Computed values

a-GaZnO (Ga:Zn = 1:2), O atom (bonded to 1 Ga and 2 Zn at 1.82 to 2.00 Å), defect-free, quenched sample 3
functional: r2SCAN with semicore states
remark: such values missed their lab check; a learned potential made the glass
C_Q(¹⁷O): -4.72 MHz

α-cristobalite SiO2(101) with 4.9 single silanols per nm², band of the Si-O stretch of OH bonded to Si (one mode per cell) at the reacting site after the step O-HfCl(OH)2* + H2O → O-Hf(OH)3* + HCl (earlier: HfCl4 binds at O-H and loses Cl as HCl, then H2O replaces the grafted group's Cl with OH, releasing HCl (twice)), 1.6 nm² cell
functional: GGA-PBEsol
remark: the product may have lower forms
mean bond distance of the stretching bonds: 1.624 Å

a-InGaO (In:Ga = 1:5), In atom (bonded to 6 O at 2.08 to 2.34 Å), defect-free, quenched sample 8
functional: LAK on r2SCAN geometries
remark: such values missed their lab check, which had only other elements; a learned potential made the glass
¹¹⁵In NQCC (C_Q): 234 MHz

amorphous InGaZnO_x (In/Ga/Zn molar ratio 2/3/1), Ga atom (neighbours O at 1.85, 1.86, 1.93 and 1.94 Å; H at 1.87 Å; nearest metal Zn at 2.86 Å; 1.87 Å from the defect) at interstitial H (charge -1; as H on metal; nearest metals Ga at 1.9 Å, In at 1.9 Å, Ga at 3.0 Å, Ga at 3.2 Å and Ga at 3.3 Å)
functional: r2SCAN meta-GGA
remark: not checked against measurements; a learned potential made the glass; usually not the lowest form at this charge; without the cell's charged background, about 0.2 eV higher per unit of positive charge; with the core hole its sign may differ
Ga 1s XPS binding energy shift (initial-state approximation) referenced to the mean of all Ga sites in the defect-free film: 0.06 eV
defect-induced initial-state shift in the Ga 1s binding energy of the same atom: -0.30 eV

a-InZnO (In:Zn = 2:1), O atom (neighbours In at 2.21 Å (which has 5 O), In at 2.29 Å (5 O), In at 2.31 Å (5 O), In at 2.39 Å (5 O); 1.84 Å from the defect) at an O vacancy (charge +2; the missing O was bonded to 4 In and 1 Zn; nearest metals In at 2.3 Å, In at 2.3 Å, Zn at 2.4 Å, In at 2.4 Å and In at 2.5 Å)
functional: LAK on r2SCAN geometries
remark: such values missed their lab check; a learned potential made the glass
C_Q(¹⁷O): -1.63 MHz
quadrupole asymmetry parameter η: 0.75

SiH$_{3}$Cl* dissociation to SiH$_{2}$Cl* + H* on the (111) face of Si-terminated NiSi$_{2}$ carrying 5.2 CH$_{2}$CHCH$_{2}$ per nm², 1.15 nm² cell
functional: harmonic transition-state theory on RPBE//rev-vdW-DF2
remark: the surface itself rearranges; the layer has a lower arrangement that the search missed; the layer rearranges into a higher form than its reference, and a lower one may exist; the search may have missed a lower arrangement of the layer
common logarithm of the rate constant of the back reaction in s⁻¹ per site, at 300 °C and unit coverages: -4.8

amorphous InGaZnO_x (In/Ga/Zn molar ratio 1/2/1), Ga atom (bonded to 4 O; 3.06 Å from the defect) at an O vacancy (charge 0; the missing O was bonded to 2 Ga and 1 Zn; nearest metals Ga at 1.6 Å, Ga at 1.9 Å, Zn at 2.6 Å, Ga at 3.0 Å and Ga at 3.1 Å)
functional: LAK on r2SCAN geometries
remark: such values missed their lab check; a learned potential made the glass
⁷¹Ga quadrupole coupling constant (C_Q): 8.8 MHz

a-GaZnO (Ga:Zn = 5:1), Ga atom (bonded to 4 O; 3.88 Å from the defect) at interstitial H (charge -1; as a hydroxyl; nearest metals Ga at 2.3 Å, Zn at 2.4 Å, Ga at 2.6 Å, Ga at 3.1 Å and Zn at 3.2 Å)
functional: LAK on r2SCAN geometries
remark: such values missed their lab check; a learned potential made the glass; metals trap two of the electrons
⁷¹Ga quadrupole coupling constant (C_Q): 16.1 MHz